DFT results

Q: What does PBEsol on r2SCAN geometries give for one impact of a neutral 50 eV Ar atom on hydroxylated m-HfO2(-111) (2.3 terminal + 2.3 bridging OH nm⁻²) (incident along the normal, aimed at a point 0.1 Å from the highest Hf atom, on a line that passes 1.78 Å from O 0.7 Å below the top and 0.10 Å from Hf 1.7 Å below the top, slab at 0 K, at the moment of the greatest force on the projectile) (remark: not checked against measurements; the pseudopotentials make the closest collision's repulsion too high; one trajectory, not a mean)?
A: The E_pot − E_pot(slab at rest, projectile at ∞) is 39.58 eV.